Relaxed structures from a DFT study of an adlayer of CH3 on Al-terminated D023-ZrAl3(110)

They can include metastable forms and reference structures, such as a clean host or a free molecule. Learned potentials proposed many of the starting structures, and made any amorphous part.

A slab (Al66CH3Zr18), relaxed in rev-vdW-DF2 with the first 48 atoms held:
88
Lattice="12.1265 0 0 -0.2084 12.1247 0 0 0 25" pbc="T T F"
Al 6.063 0 6
Al 0.993 1.01 6
Al 8.05 2.021 6
Al 2.979 3.031 6
Al 10.036 4.042 6
Al 4.966 5.052 6
Al -0.104 6.062 6
Al 6.952 7.073 6
Al 1.882 8.083 6
Al 8.938 9.094 6
Al 3.869 10.104 6
Al 10.925 11.114 6
Al 3.529 0.505 7.417
Zr 10.662 1.439 7.417
Zr 5.437 2.602 7.417
Al 0.444 3.537 7.417
Al 7.502 4.546 7.417
Zr 2.508 5.481 7.417
Zr 9.41 6.644 7.417
Al 4.416 7.579 7.417
Al 11.474 8.588 7.417
Zr 6.481 9.523 7.417
Zr 1.256 10.685 7.417
Al 8.389 11.62 7.417
Al 6.063 0 8.834
Al 0.993 1.01 8.834
Al 8.05 2.021 8.834
Al 2.979 3.031 8.834
Al 10.036 4.042 8.834
Al 4.966 5.052 8.834
Al -0.104 6.062 8.834
Al 6.952 7.073 8.834
Al 1.882 8.083 8.834
Al 8.938 9.094 8.834
Al 3.869 10.104 8.834
Al 10.925 11.114 8.834
Zr 3.451 0.581 10.25
Al 10.584 1.516 10.25
Al 5.515 2.525 10.25
Zr 0.522 3.46 10.25
Zr 7.423 4.623 10.25
Al 2.43 5.558 10.25
Al 9.488 6.567 10.25
Zr 4.495 7.502 10.25
Zr 11.396 8.665 10.25
Al 6.403 9.599 10.25
Al 1.334 10.608 10.25
Zr 8.467 11.543 10.25
Al 8.052 2.02 11.585
Al 10.036 4.035 11.588
Al 12.018 6.061 11.584
Al 1.881 8.086 11.585
Al 3.862 10.104 11.588
Al 5.854 12.121 11.584
Al 1.014 1.032 11.743
Al 2.987 3.038 11.677
Al 4.986 5.072 11.722
Al 6.939 7.059 11.72
Al 8.949 9.104 11.72
Al 10.914 11.103 11.713
Zr 10.656 1.431 13.048
Zr 5.458 2.589 13.041
Zr 2.495 5.501 13.041
Zr 9.415 6.625 13.047
Zr 6.462 9.528 13.047
Zr 1.248 10.68 13.048
Al 3.418 0.595 13.418
Al 0.536 3.428 13.417
Al 7.445 4.601 13.421
Al 4.473 7.523 13.421
Al 11.407 8.638 13.406
Al 8.441 11.553 13.406
Al 8.065 2.013 14.233
Al 10.054 4.023 14.238
Al 12.018 6.053 14.232
Al 1.874 8.098 14.233
Al 3.85 10.122 14.238
Al 5.846 12.12 14.232
Al 3.037 3.089 14.454
Al 4.984 5.07 14.538
Al 6.939 7.059 14.535
Al 8.941 9.095 14.525
Al 10.896 11.085 14.512
Al 0.966 0.984 14.799
C 1.258 1.283 16.761
H 2.284 1.027 17.071
H 1.053 2.322 17.062
H 0.568 0.631 17.322

A slab (Al66CH3Zr18), relaxed in rev-vdW-DF2 with the first 48 atoms held:
88
Lattice="12.1265 0 0 -0.2084 12.1247 0 0 0 25" pbc="T T F"
Al 6.063 0 6
Al 0.993 1.01 6
Al 8.05 2.021 6
Al 2.979 3.031 6
Al 10.036 4.042 6
Al 4.966 5.052 6
Al -0.104 6.062 6
Al 6.952 7.073 6
Al 1.882 8.083 6
Al 8.938 9.094 6
Al 3.869 10.104 6
Al 10.925 11.114 6
Al 3.529 0.505 7.417
Zr 10.662 1.439 7.417
Zr 5.437 2.602 7.417
Al 0.444 3.537 7.417
Al 7.502 4.546 7.417
Zr 2.508 5.481 7.417
Zr 9.41 6.644 7.417
Al 4.416 7.579 7.417
Al 11.474 8.588 7.417
Zr 6.481 9.523 7.417
Zr 1.256 10.685 7.417
Al 8.389 11.62 7.417
Al 6.063 0 8.834
Al 0.993 1.01 8.834
Al 8.05 2.021 8.834
Al 2.979 3.031 8.834
Al 10.036 4.042 8.834
Al 4.966 5.052 8.834
Al -0.104 6.062 8.834
Al 6.952 7.073 8.834
Al 1.882 8.083 8.834
Al 8.938 9.094 8.834
Al 3.869 10.104 8.834
Al 10.925 11.114 8.834
Zr 3.451 0.581 10.25
Al 10.584 1.516 10.25
Al 5.515 2.525 10.25
Zr 0.522 3.46 10.25
Zr 7.423 4.623 10.25
Al 2.43 5.558 10.25
Al 9.488 6.567 10.25
Zr 4.495 7.502 10.25
Zr 11.396 8.665 10.25
Al 6.403 9.599 10.25
Al 1.334 10.608 10.25
Zr 8.467 11.543 10.25
Al 6.062 0.003 11.585
Al 8.043 2.021 11.588
Al 10.035 4.037 11.584
Al -0.102 6.061 11.585
Al 1.882 8.077 11.588
Al 3.864 10.103 11.584
Al 1.003 1.021 11.72
Al 2.969 3.02 11.713
Al 4.987 5.073 11.743
Al 6.96 7.08 11.677
Al 8.958 9.114 11.722
Al 10.912 11.101 11.72
Zr 10.644 1.445 13.047
Zr 5.429 2.597 13.048
Zr 2.503 5.473 13.048
Zr 9.43 6.631 13.041
Zr 6.468 9.543 13.041
Zr 1.262 10.667 13.047
Al 3.461 0.556 13.406
Al 0.496 3.47 13.406
Al 7.391 4.637 13.417
Al 4.509 7.47 13.417
Al 11.418 8.643 13.421
Al 8.445 11.565 13.421
Al 6.055 0.016 14.234
Al 8.031 2.039 14.238
Al 10.027 4.037 14.232
Al -0.089 6.055 14.234
Al 1.9 8.065 14.238
Al 3.864 10.095 14.232
Al 0.995 1.013 14.526
Al 2.951 3.002 14.512
Al 7.01 7.132 14.454
Al 8.957 9.112 14.538
Al 10.911 11.101 14.535
Al 4.94 5.025 14.798
C 5.236 5.33 16.758
H 6.281 5.159 17.058
H 4.948 6.348 17.066
H 4.608 4.621 17.323

A slab (Al66CH3Zr18), relaxed in rev-vdW-DF2 with the first 48 atoms held:
88
Lattice="12.1265 0 0 -0.2084 12.1247 0 0 0 25" pbc="T T F"
Al 6.063 0 6
Al 0.993 1.01 6
Al 8.05 2.021 6
Al 2.979 3.031 6
Al 10.036 4.042 6
Al 4.966 5.052 6
Al -0.104 6.062 6
Al 6.952 7.073 6
Al 1.882 8.083 6
Al 8.938 9.094 6
Al 3.869 10.104 6
Al 10.925 11.114 6
Al 3.529 0.505 7.417
Zr 10.662 1.439 7.417
Zr 5.437 2.602 7.417
Al 0.444 3.537 7.417
Al 7.502 4.546 7.417
Zr 2.508 5.481 7.417
Zr 9.41 6.644 7.417
Al 4.416 7.579 7.417
Al 11.474 8.588 7.417
Zr 6.481 9.523 7.417
Zr 1.256 10.685 7.417
Al 8.389 11.62 7.417
Al 6.063 0 8.834
Al 0.993 1.01 8.834
Al 8.05 2.021 8.834
Al 2.979 3.031 8.834
Al 10.036 4.042 8.834
Al 4.966 5.052 8.834
Al -0.104 6.062 8.834
Al 6.952 7.073 8.834
Al 1.882 8.083 8.834
Al 8.938 9.094 8.834
Al 3.869 10.104 8.834
Al 10.925 11.114 8.834
Zr 3.451 0.581 10.25
Al 10.584 1.516 10.25
Al 5.515 2.525 10.25
Zr 0.522 3.46 10.25
Zr 7.423 4.623 10.25
Al 2.43 5.558 10.25
Al 9.488 6.567 10.25
Zr 4.495 7.502 10.25
Zr 11.396 8.665 10.25
Al 6.403 9.599 10.25
Al 1.334 10.608 10.25
Zr 8.467 11.543 10.25
Al 6.064 0.001 11.585
Al 8.051 2.026 11.59
Al 10.036 4.045 11.591
Al -0.104 6.063 11.585
Al 1.887 8.084 11.59
Al 3.872 10.104 11.59
Al 1.006 1.024 11.722
Al 2.968 3.019 11.73
Al 4.973 5.06 11.678
Al 6.931 7.051 11.72
Al 8.947 9.102 11.726
Al 10.912 11.101 11.723
Zr 9.413 6.637 13.049
Zr 6.474 9.525 13.049
Zr 10.653 1.453 13.056
Zr 5.451 2.603 13.053
Zr 2.508 5.495 13.052
Zr 1.27 10.676 13.056
Al 7.452 4.604 13.305
Al 4.478 7.528 13.309
Al 3.472 0.569 13.423
Al 0.509 3.481 13.423
Al 11.41 8.649 13.42
Al 8.451 11.557 13.42
Al 8.052 2.019 14.247
Al 10.035 4.05 14.247
Al 12.021 6.065 14.229
Al 1.881 8.085 14.246
Al 3.877 10.103 14.246
Al 5.857 12.123 14.229
Al 1.006 1.024 14.536
Al 4.97 5.056 14.504
Al 10.915 11.104 14.537
Al 2.981 3.033 14.554
Al 6.941 7.056 14.597
Al 8.938 9.094 14.55
C 6.096 6.174 16.318
H 5.263 5.468 16.558
H 6.97 5.723 16.814
H 5.783 7.087 16.853

A slab (Al66CH3Zr18), relaxed in rev-vdW-DF2 with the first 48 atoms held:
88
Lattice="12.1265 0 0 -0.2084 12.1247 0 0 0 25" pbc="T T F"
Al 6.063 0 6
Al 0.993 1.01 6
Al 8.05 2.021 6
Al 2.979 3.031 6
Al 10.036 4.042 6
Al 4.966 5.052 6
Al -0.104 6.062 6
Al 6.952 7.073 6
Al 1.882 8.083 6
Al 8.938 9.094 6
Al 3.869 10.104 6
Al 10.925 11.114 6
Al 3.529 0.505 7.417
Zr 10.662 1.439 7.417
Zr 5.437 2.602 7.417
Al 0.444 3.537 7.417
Al 7.502 4.546 7.417
Zr 2.508 5.481 7.417
Zr 9.41 6.644 7.417
Al 4.416 7.579 7.417
Al 11.474 8.588 7.417
Zr 6.481 9.523 7.417
Zr 1.256 10.685 7.417
Al 8.389 11.62 7.417
Al 6.063 0 8.834
Al 0.993 1.01 8.834
Al 8.05 2.021 8.834
Al 2.979 3.031 8.834
Al 10.036 4.042 8.834
Al 4.966 5.052 8.834
Al -0.104 6.062 8.834
Al 6.952 7.073 8.834
Al 1.882 8.083 8.834
Al 8.938 9.094 8.834
Al 3.869 10.104 8.834
Al 10.925 11.114 8.834
Zr 3.451 0.581 10.25
Al 10.584 1.516 10.25
Al 5.515 2.525 10.25
Zr 0.522 3.46 10.25
Zr 7.423 4.623 10.25
Al 2.43 5.558 10.25
Al 9.488 6.567 10.25
Zr 4.495 7.502 10.25
Zr 11.396 8.665 10.25
Al 6.403 9.599 10.25
Al 1.334 10.608 10.25
Zr 8.467 11.543 10.25
Al 6.062 0.003 11.585
Al 8.043 2.021 11.588
Al 10.035 4.037 11.584
Al -0.102 6.061 11.585
Al 1.882 8.077 11.588
Al 3.864 10.103 11.584
Al 1.003 1.021 11.72
Al 2.969 3.02 11.713
Al 4.987 5.073 11.743
Al 6.96 7.08 11.677
Al 8.958 9.114 11.722
Al 10.912 11.101 11.72
Zr 10.644 1.445 13.047
Zr 5.429 2.597 13.048
Zr 2.503 5.473 13.048
Zr 9.431 6.631 13.041
Zr 6.468 9.543 13.041
Zr 1.262 10.667 13.047
Al 3.461 0.556 13.406
Al 0.496 3.47 13.406
Al 7.391 4.637 13.418
Al 4.509 7.47 13.417
Al 11.418 8.643 13.421
Al 8.445 11.565 13.421
Al 6.055 0.015 14.234
Al 8.031 2.039 14.238
Al 10.027 4.037 14.232
Al -0.089 6.055 14.234
Al 1.9 8.065 14.238
Al 3.864 10.095 14.232
Al 0.995 1.012 14.525
Al 2.951 3.002 14.512
Al 7.01 7.131 14.454
Al 8.956 9.112 14.538
Al 10.911 11.101 14.535
Al 4.939 5.026 14.799
C 5.233 5.321 16.761
H 6.252 5.043 17.072
H 5.05 6.364 17.063
H 4.528 4.685 17.322

A slab (Al66CH3Zr18), relaxed in rev-vdW-DF2 with the first 48 atoms held:
88
Lattice="12.1265 0 0 -0.2084 12.1247 0 0 0 25" pbc="T T F"
Al 6.063 0 6
Al 0.993 1.01 6
Al 8.05 2.021 6
Al 2.979 3.031 6
Al 10.036 4.042 6
Al 4.966 5.052 6
Al -0.104 6.062 6
Al 6.952 7.073 6
Al 1.882 8.083 6
Al 8.938 9.094 6
Al 3.869 10.104 6
Al 10.925 11.114 6
Al 3.529 0.505 7.417
Zr 10.662 1.439 7.417
Zr 5.437 2.602 7.417
Al 0.444 3.537 7.417
Al 7.502 4.546 7.417
Zr 2.508 5.481 7.417
Zr 9.41 6.644 7.417
Al 4.416 7.579 7.417
Al 11.474 8.588 7.417
Zr 6.481 9.523 7.417
Zr 1.256 10.685 7.417
Al 8.389 11.62 7.417
Al 6.063 0 8.834
Al 0.993 1.01 8.834
Al 8.05 2.021 8.834
Al 2.979 3.031 8.834
Al 10.036 4.042 8.834
Al 4.966 5.052 8.834
Al -0.104 6.062 8.834
Al 6.952 7.073 8.834
Al 1.882 8.083 8.834
Al 8.938 9.094 8.834
Al 3.869 10.104 8.834
Al 10.925 11.114 8.834
Zr 3.451 0.581 10.25
Al 10.584 1.516 10.25
Al 5.515 2.525 10.25
Zr 0.522 3.46 10.25
Zr 7.423 4.623 10.25
Al 2.43 5.558 10.25
Al 9.488 6.567 10.25
Zr 4.495 7.502 10.25
Zr 11.396 8.665 10.25
Al 6.403 9.599 10.25
Al 1.334 10.608 10.25
Zr 8.467 11.543 10.25
Al 8.051 2.021 11.558
Al 10.037 4.045 11.583
Al -0.104 6.062 11.584
Al 1.881 8.08 11.583
Al 3.866 10.103 11.559
Al 6.063 0 11.694
Al 1.01 1.023 11.717
Al 2.972 3.015 11.718
Al 4.977 5.063 11.713
Al 6.941 7.062 11.713
Al 8.946 9.11 11.719
Al 10.909 11.102 11.717
Zr 10.661 1.449 13.043
Zr 5.456 2.61 13.036
Zr 2.499 5.482 13.046
Zr 9.419 6.642 13.046
Zr 6.462 9.516 13.037
Zr 1.258 10.676 13.043
Al 3.526 0.536 13.396
Al 0.518 3.47 13.428
Al 7.44 4.626 13.416
Al 4.477 7.5 13.415
Al 11.401 8.655 13.427
Al 8.392 11.589 13.406
Al 8.062 2.055 14.191
Al 10.044 4.047 14.23
Al -0.104 6.062 14.233
Al 1.874 8.078 14.23
Al 3.855 10.071 14.194
Al 1.022 1.012 14.531
Al 2.995 2.995 14.534
Al 4.977 5.048 14.536
Al 6.942 7.078 14.536
Al 8.925 9.128 14.533
Al 10.898 11.112 14.53
Al 6.064 0.005 14.585
C 5.814 12.106 16.59
H 4.99 0.153 16.941
H 6.657 0.768 17.027
H 6.15 11.132 16.976

A slab (Al66C4H12Zr18), relaxed in rev-vdW-DF2 with the first 48 atoms held:
100
Lattice="12.1265 0 0 -0.2084 12.1247 0 0 0 25" pbc="T T F"
Al 6.063 0 6
Al 0.993 1.01 6
Al 8.05 2.021 6
Al 2.979 3.031 6
Al 10.036 4.042 6
Al 4.966 5.052 6
Al -0.104 6.062 6
Al 6.952 7.073 6
Al 1.882 8.083 6
Al 8.938 9.094 6
Al 3.869 10.104 6
Al 10.925 11.114 6
Al 3.529 0.505 7.417
Zr 10.662 1.439 7.417
Zr 5.437 2.602 7.417
Al 0.444 3.537 7.417
Al 7.502 4.546 7.417
Zr 2.508 5.481 7.417
Zr 9.41 6.644 7.417
Al 4.416 7.579 7.417
Al 11.474 8.588 7.417
Zr 6.481 9.523 7.417
Zr 1.256 10.685 7.417
Al 8.389 11.62 7.417
Al 6.063 0 8.834
Al 0.993 1.01 8.834
Al 8.05 2.021 8.834
Al 2.979 3.031 8.834
Al 10.036 4.042 8.834
Al 4.966 5.052 8.834
Al -0.104 6.062 8.834
Al 6.952 7.073 8.834
Al 1.882 8.083 8.834
Al 8.938 9.094 8.834
Al 3.869 10.104 8.834
Al 10.925 11.114 8.834
Zr 3.451 0.581 10.25
Al 10.584 1.516 10.25
Al 5.515 2.525 10.25
Zr 0.522 3.46 10.25
Zr 7.423 4.623 10.25
Al 2.43 5.558 10.25
Al 9.488 6.567 10.25
Zr 4.495 7.502 10.25
Zr 11.396 8.665 10.25
Al 6.403 9.599 10.25
Al 1.334 10.608 10.25
Zr 8.467 11.543 10.25
Al 6.064 0.016 11.585
Al 8.048 2.021 11.586
Al 10.036 4.037 11.578
Al -0.093 6.061 11.559
Al 3.867 10.104 11.553
Al 0.98 0.998 11.664
Al 2.965 3.013 11.729
Al 4.982 5.075 11.734
Al 6.951 7.077 11.666
Al 1.884 8.081 11.704
Al 8.939 9.09 11.667
Al 10.899 11.081 11.751
Zr 10.648 1.445 13.039
Zr 5.436 2.622 13.043
Zr 2.511 5.464 13.024
Zr 9.437 6.621 13.035
Zr 6.463 9.558 13.034
Zr 1.277 10.688 13.025
Al 3.451 0.62 13.375
Al 0.541 3.444 13.375
Al 7.398 4.64 13.411
Al 4.44 7.526 13.37
Al 11.456 8.653 13.414
Al 8.494 11.543 13.428
Al 6.056 0.043 14.228
Al 8.035 2.031 14.234
Al 10.035 4.027 14.22
Al -0.073 6.022 14.186
Al 3.864 10.147 14.184
Al 0.961 0.965 14.417
Al 6.979 7.129 14.422
Al 8.914 9.049 14.427
Al 1.892 8.065 14.598
Al 2.976 3.046 14.75
Al 4.926 5.116 14.742
Al 10.973 11.093 14.779
C 1.964 8.105 16.602
C 2.639 2.663 16.697
C 5.276 5.476 16.695
C 10.645 10.772 16.734
H 5.84 6.392 16.939
H 3.01 8.186 16.944
H 2.788 1.604 16.959
H 1.625 2.962 17.008
H 1.538 7.194 17.05
H 1.414 8.976 16.99
H 10.827 9.726 17.029
H 9.626 11.05 17.043
H 5.822 4.625 17.133
H 4.299 5.566 17.198
H 3.356 3.253 17.291
H 11.349 11.401 17.304

A slab (Al66C4H12Zr18), relaxed in rev-vdW-DF2 with the first 48 atoms held:
100
Lattice="12.1265 0 0 -0.2084 12.1247 0 0 0 25" pbc="T T F"
Al 6.063 0 6
Al 0.993 1.01 6
Al 8.05 2.021 6
Al 2.979 3.031 6
Al 10.036 4.042 6
Al 4.966 5.052 6
Al -0.104 6.062 6
Al 6.952 7.073 6
Al 1.882 8.083 6
Al 8.938 9.094 6
Al 3.869 10.104 6
Al 10.925 11.114 6
Al 3.529 0.505 7.417
Zr 10.662 1.439 7.417
Zr 5.437 2.602 7.417
Al 0.444 3.537 7.417
Al 7.502 4.546 7.417
Zr 2.508 5.481 7.417
Zr 9.41 6.644 7.417
Al 4.416 7.579 7.417
Al 11.474 8.588 7.417
Zr 6.481 9.523 7.417
Zr 1.256 10.685 7.417
Al 8.389 11.62 7.417
Al 6.063 0 8.834
Al 0.993 1.01 8.834
Al 8.05 2.021 8.834
Al 2.979 3.031 8.834
Al 10.036 4.042 8.834
Al 4.966 5.052 8.834
Al -0.104 6.062 8.834
Al 6.952 7.073 8.834
Al 1.882 8.083 8.834
Al 8.938 9.094 8.834
Al 3.869 10.104 8.834
Al 10.925 11.114 8.834
Zr 3.451 0.581 10.25
Al 10.584 1.516 10.25
Al 5.515 2.525 10.25
Zr 0.522 3.46 10.25
Zr 7.423 4.623 10.25
Al 2.43 5.558 10.25
Al 9.488 6.567 10.25
Zr 4.495 7.502 10.25
Zr 11.396 8.665 10.25
Al 6.403 9.599 10.25
Al 1.334 10.608 10.25
Zr 8.467 11.543 10.25
Al 8.041 2.019 11.556
Al 10.034 4.035 11.582
Al 12.014 6.058 11.582
Al 1.878 8.07 11.582
Al 3.858 10.1 11.555
Al 2.997 3.043 11.663
Al 4.992 5.079 11.742
Al 6.966 7.086 11.663
Al 10.936 11.128 11.662
Al 5.842 12.116 11.698
Al 1.035 1.041 11.757
Al 8.965 9.129 11.755
Zr 10.651 1.445 13.037
Zr 5.449 2.599 13.026
Zr 2.488 5.477 13.04
Zr 9.415 6.629 13.04
Zr 6.452 9.512 13.025
Zr 1.258 10.659 13.034
Al 3.487 0.54 13.365
Al 0.529 3.429 13.408
Al 7.4 4.632 13.397
Al 4.489 7.458 13.399
Al 11.364 8.661 13.406
Al 8.408 11.547 13.394
Al 8.054 2.052 14.186
Al 10.049 4.036 14.228
Al 12.015 6.063 14.229
Al 1.879 8.066 14.227
Al 3.853 10.063 14.187
Al 3.034 3.038 14.409
Al 6.979 7.115 14.422
Al 10.939 11.15 14.406
Al 5.871 12.112 14.575
Al 0.988 0.972 14.754
Al 4.951 5.021 14.775
Al 8.885 9.104 14.77
C 5.954 0.005 16.577
C 1.394 1.293 16.694
C 5.28 5.351 16.727
C 9.241 9.448 16.716
H 2.455 1.141 16.946
H 4.69 12.069 16.891
H 6.379 0.92 17.014
H 1.097 2.301 17.022
H 6.329 5.182 17.015
H 4.992 6.368 17.035
H 10.294 9.295 16.999
H 8.941 10.464 17.018
H 6.273 11.259 16.998
H 0.808 0.566 17.281
H 4.662 4.64 17.3
H 8.636 8.735 17.3

A slab (Al66C4H12Zr18), relaxed in rev-vdW-DF2 with the first 48 atoms held:
100
Lattice="12.1265 0 0 -0.2084 12.1247 0 0 0 25" pbc="T T F"
Al 6.063 0 6
Al 0.993 1.01 6
Al 8.05 2.021 6
Al 2.979 3.031 6
Al 10.036 4.042 6
Al 4.966 5.052 6
Al -0.104 6.062 6
Al 6.952 7.073 6
Al 1.882 8.083 6
Al 8.938 9.094 6
Al 3.869 10.104 6
Al 10.925 11.114 6
Al 3.529 0.505 7.417
Zr 10.662 1.439 7.417
Zr 5.437 2.602 7.417
Al 0.444 3.537 7.417
Al 7.502 4.546 7.417
Zr 2.508 5.481 7.417
Zr 9.41 6.644 7.417
Al 4.416 7.579 7.417
Al 11.474 8.588 7.417
Zr 6.481 9.523 7.417
Zr 1.256 10.685 7.417
Al 8.389 11.62 7.417
Al 6.063 0 8.834
Al 0.993 1.01 8.834
Al 8.05 2.021 8.834
Al 2.979 3.031 8.834
Al 10.036 4.042 8.834
Al 4.966 5.052 8.834
Al -0.104 6.062 8.834
Al 6.952 7.073 8.834
Al 1.882 8.083 8.834
Al 8.938 9.094 8.834
Al 3.869 10.104 8.834
Al 10.925 11.114 8.834
Zr 3.451 0.581 10.25
Al 10.584 1.516 10.25
Al 5.515 2.525 10.25
Zr 0.522 3.46 10.25
Zr 7.423 4.623 10.25
Al 2.43 5.558 10.25
Al 9.488 6.567 10.25
Zr 4.495 7.502 10.25
Zr 11.396 8.665 10.25
Al 6.403 9.599 10.25
Al 1.334 10.608 10.25
Zr 8.467 11.543 10.25
Al 6.067 0.013 11.582
Al 8.058 2.025 11.582
Al 10.038 4.048 11.582
Al -0.096 6.064 11.557
Al 3.879 10.108 11.554
Al 0.98 0.997 11.663
Al 2.953 3.004 11.742
Al 4.949 5.04 11.663
Al 1.894 8.091 11.698
Al 8.927 9.08 11.662
Al 6.91 7.042 11.757
Al 10.898 11.079 11.755
Zr 10.657 1.454 13.04
Zr 5.457 2.606 13.04
Zr 2.496 5.484 13.026
Zr 9.421 6.638 13.037
Zr 6.479 9.549 13.034
Zr 1.286 10.695 13.025
Al 3.456 0.625 13.399
Al 0.545 3.451 13.398
Al 7.416 4.654 13.409
Al 4.458 7.543 13.363
Al 11.456 8.659 13.393
Al 8.5 11.547 13.407
Al 6.067 0.017 14.227
Al 8.057 2.02 14.228
Al 10.022 4.047 14.227
Al 12.017 6.031 14.187
Al 3.884 10.145 14.186
Al 0.966 0.968 14.422
Al 4.911 5.045 14.409
Al 8.924 9.058 14.407
Al 1.869 8.095 14.575
Al 2.994 3.062 14.775
Al 6.955 7.113 14.753
Al 10.98 11.101 14.77
C 1.99 8.066 16.577
C 2.667 2.732 16.727
C 6.536 6.795 16.691
C 10.621 10.759 16.716
H 5.468 6.912 16.931
H 3.016 8.299 16.907
H 2.945 1.712 17.034
H 1.62 2.912 17.017
H 6.865 5.8 17.03
H 1.718 7.085 16.995
H 1.319 8.828 17.005
H 10.775 9.706 17
H 9.604 11.057 17.015
H 3.294 3.435 17.3
H 7.089 7.548 17.278
H 11.332 11.365 17.301

A slab (Al66C4H12Zr18), relaxed in rev-vdW-DF2 with the first 48 atoms held:
100
Lattice="12.1265 0 0 -0.2084 12.1247 0 0 0 25" pbc="T T F"
Al 6.063 0 6
Al 0.993 1.01 6
Al 8.05 2.021 6
Al 2.979 3.031 6
Al 10.036 4.042 6
Al 4.966 5.052 6
Al -0.104 6.062 6
Al 6.952 7.073 6
Al 1.882 8.083 6
Al 8.938 9.094 6
Al 3.869 10.104 6
Al 10.925 11.114 6
Al 3.529 0.505 7.417
Zr 10.662 1.439 7.417
Zr 5.437 2.602 7.417
Al 0.444 3.537 7.417
Al 7.502 4.546 7.417
Zr 2.508 5.481 7.417
Zr 9.41 6.644 7.417
Al 4.416 7.579 7.417
Al 11.474 8.588 7.417
Zr 6.481 9.523 7.417
Zr 1.256 10.685 7.417
Al 8.389 11.62 7.417
Al 6.063 0 8.834
Al 0.993 1.01 8.834
Al 8.05 2.021 8.834
Al 2.979 3.031 8.834
Al 10.036 4.042 8.834
Al 4.966 5.052 8.834
Al -0.104 6.062 8.834
Al 6.952 7.073 8.834
Al 1.882 8.083 8.834
Al 8.938 9.094 8.834
Al 3.869 10.104 8.834
Al 10.925 11.114 8.834
Zr 3.451 0.581 10.25
Al 10.584 1.516 10.25
Al 5.515 2.525 10.25
Zr 0.522 3.46 10.25
Zr 7.423 4.623 10.25
Al 2.43 5.558 10.25
Al 9.488 6.567 10.25
Zr 4.495 7.502 10.25
Zr 11.396 8.665 10.25
Al 6.403 9.599 10.25
Al 1.334 10.608 10.25
Zr 8.467 11.543 10.25
Al 8.041 2.019 11.558
Al 10.034 4.035 11.582
Al 12.013 6.058 11.582
Al 1.878 8.07 11.582
Al 3.858 10.1 11.553
Al 2.997 3.043 11.662
Al 4.992 5.079 11.742
Al 6.966 7.086 11.663
Al 10.936 11.128 11.661
Al 5.843 12.116 11.698
Al 1.035 1.041 11.758
Al 8.965 9.129 11.755
Zr 10.65 1.445 13.037
Zr 5.45 2.598 13.027
Zr 2.488 5.477 13.04
Zr 9.415 6.629 13.04
Zr 6.452 9.511 13.024
Zr 1.257 10.658 13.034
Al 3.488 0.539 13.367
Al 0.529 3.429 13.409
Al 7.401 4.631 13.398
Al 4.489 7.457 13.4
Al 11.363 8.661 13.407
Al 8.407 11.548 13.388
Al 8.053 2.052 14.19
Al 10.049 4.036 14.228
Al 12.014 6.063 14.228
Al 1.878 8.066 14.227
Al 3.852 10.062 14.184
Al 3.033 3.038 14.408
Al 6.979 7.114 14.422
Al 10.938 11.15 14.406
Al 5.867 12.101 14.575
Al 0.989 0.971 14.753
Al 4.95 5.02 14.775
Al 8.881 9.108 14.77
C 6 0.067 16.578
C 1.416 1.277 16.692
C 5.277 5.349 16.727
C 9.25 9.45 16.714
H 2.47 1.064 16.933
H 5.635 1.051 16.911
H 1.179 2.3 17.024
H 6.317 5.136 17.022
H 5.032 6.379 17.03
H 10.258 9.126 17.013
H 9.124 10.507 16.996
H 5.14 11.414 17.005
H 6.802 12.042 16.995
H 0.794 0.584 17.282
H 4.624 4.67 17.3
H 8.521 8.866 17.301
